Simulation summary

With r2SCAN + T-matrix and Boltzmann transport, we obtain for an Au_Si center in 4H-carborundum in No. 186 (4H stacking, hexagonal Si position, Q = -1, 2 unpaired electrons per defect, N_def = 1·10²⁰ cm⁻³, RTA solution at 300 K without free-carrier scattering) (remark: this method missed its lab check on dopants that give free carriers; the defect's scattering is probably a little low; leaves out scattering by the defect's spin or reorientation; the force constants are rough; sensitive to a small gap between the defect's levels) a frequency up to which the spectral thermal conductivity integrates to 50% of κ_lat of 7.1 THz and a phonon mean free path ℓ at which the normalised accumulated κ is 50% of 54 nm.

With PBEsol (partly with r2SCAN force constants) + T-matrix and Boltzmann transport, we obtain for a Sc_Ga center in wurtzite gallium mononitride in No. 186 (1e20 neutral defects per cm³ at 300 K, in the relaxation time approximation) (remark: the same calculation in r2SCAN missed its lab check; from a small supercell, whose images affect the defect strongly) a frequency up to which the spectral thermal conductivity integrates to 50% of κ_lat of 2.8 THz and a phonon mean free path ℓ at which the normalised accumulated κ is 50% of 350 nm.